Formula; System; Method; Remark; Result
gas-phase conversion of RuF5 to Ru(SiCl3)F4 via silylation by Si2Cl6 with release of SiCl3F; -; PW6B95-D3(BJ) on a saddle from the learned potential OrbMol-v2; "not checked against measurements; DFT didn't confirm this saddle"; "transition-state electronic energy relative to the separated reactants (quartet path, step 1 of 2) -28.8 kJ/mol; transition-state electronic energy relative to the separated reactants (quartet path, step 2 of 2) -115.4 kJ/mol"
the gas-phase reaction Hf(N(CH3)2)3Cp + cyclo[OSiH2OSiH2] → Hf(OSiH2OSiH2(cyclo[CHCHCHCHCH]))(N(CH3)2)3; "second reactant: a molecular model of a siloxane ring of two Si; surface modeled: silica"; r2SCAN-D4 on a saddle from the learned potential OrbMol-v2; "not checked against measurements; DFT didn't confirm this saddle"; transition-state electronic energy relative to the separated reactants (singlet path) 41.9 kJ/mol
vapor-phase ligand metathesis of Nb(CH3O)5 with Zn(C2H5)2 giving Nb(C2H5)(CH3O)4 and Zn(C2H5)(CH3O); -; PBE0-D3(BJ) on a saddle from the learned potential OrbMol-v2; "not checked against measurements; DFT didn't confirm this saddle"; transition-state electronic energy relative to the separated reactants (singlet path) -42.5 kJ/mol